Calculated properties

Compound; Case; Theory; Remark; Result
Ga vacancy with added 3 H near the interface of amorphous Al2O3 on β-Ga2O3(-201); at a depth of 2.3 Å inside the β-Ga2O3, measured from interface 1; HISS; "one site in one model; not checked against measurements"; passivation reaction energy (negative if exothermic) exchanging atoms with H2 molecules (Fermi level at mid-gap of β-Ga2O3) -8.64 eV
O vacancy with added H near the amorphous SiO2/amorphous InGaZnO4 interface (model 2); at a depth of 3.2 Å in amorphous InGaZnO4 from interface 1; HISS; "one site in one model; the defect moves or rebonds away from this site; an unsure charge correction; a lower structure may be missing; the passivant doesn't stay bonded at the defect; includes a wider rearrangement of the stack; not checked against measurements"; passivation reaction energy (negative if exothermic) exchanging atoms with H2 molecules (Fermi level at mid-gap of amorphous InGaZnO4) -1.68 eV
Fe on Ga's site with added H near the interface of Si3N4 on the polar faces of GaN; 3.2 Å inside GaN from interface 1, Si3N4/GaN on the (0001) Ga face; HISS; "one site in one model; its depth differs with its charge; not checked against measurements"; passivation reaction energy (negative if exothermic) exchanging atoms with H2 molecules (Fermi level at mid-gap of GaN) -0.57 eV
complex of one oxygen vacancy and 2 hydrogen atoms near the interface of HfSiO4 on Si(001); 0.4 Å inside the amorphous HfSiO4 layer from interface 1, the top (001) Si face; DFT-r2SCAN; "one site in one model; the passivant doesn't stay bonded at the defect; not checked against measurements"; passivation reaction energy (negative if exothermic) exchanging atoms with H2 molecules (Fermi level at mid-gap of Si) 0.08 eV